PdNi<sub>2</sub>B (Cmcm) by PET-OMat-S (machine-learned potential) => E<sub>f</sub> -0.2 eV atom⁻¹